1. (100)-oriented orthorhombic Ca₂PtO₄ surface [Pbam], 14.3 Å film: r²SCAN+rVV10 ionization potential (IP) 4.4 eV
2. HfVO4 [P21/c], (010) surface, 7.7 Å film: HISS computed electronic band gap 2.0 eV
3. MgCu5 [C2/m], (110) surface, 10.0 Å film: DFT-HSE06 computed electronic band gap 0.0 eV
4. orthorhombic HfCrCo [Amm2], neutral vacant Cr site (next to 2 Co, 4 Cr and 6 Hf), 36-atom cell, from the pure elements: r²SCAN+rVV10 (remark: doubtful: it includes the strain energy of another functional's geometry) formation energy E_f 2.7 eV